DFT results

Task: estimate the DFT (r2SCAN) result for a Zn atom (neighbours O at 1.89, 1.98, 2.05 and 2.13 Å; nearest metal In at 2.83 Å; 2.56 Å from the defect) at interstitial H (charge 0; as H on metal; nearest metals Zn at 1.8 Å, Ga at 2.2 Å, Zn at 2.4 Å, Zn at 2.6 Å and Ga at 2.7 Å) in amorphous InGaZnO4 quenched at 3 K/ps (remark: a learned potential made the glass; the isotropic part lacks core polarization; this form is never the stable one in HSE06).
Answer: isotropic ⁶⁷Zn hyperfine coupling -12.2 MHz, principal ⁶⁷Zn hyperfine value (smallest in size) -11.8 MHz, principal ⁶⁷Zn hyperfine value (middle in size) -12.2 MHz and principal ⁶⁷Zn hyperfine value (largest in size) -12.7 MHz

Q: What does DFT (r2SCAN) give for a Zn atom (neighbours O at 1.85, 1.88 and 1.92 Å; nearest metal Zn at 2.89 Å; 4.51 Å from the defect) at an O vacancy (charge +1; the missing O was bonded to 2 Ga and 1 Zn; nearest metals Ga at 1.7 Å, Ga at 1.7 Å, Zn at 2.0 Å, Zn at 3.1 Å and Zn at 3.5 Å) in amorphous In-Ga-Zn-O (In:Ga:Zn = 1:3:6) (remark: not checked against measurements; a learned potential made the glass; the isotropic part lacks core polarization; this form is never the stable one in HSE06)?
A: The isotropic ⁶⁷Zn hyperfine coupling is 16.3 MHz, the principal ⁶⁷Zn hyperfine value (smallest in size) is 15.5 MHz, the principal ⁶⁷Zn hyperfine value (middle in size) is 16.0 MHz and the principal ⁶⁷Zn hyperfine value (largest in size) is 17.5 MHz.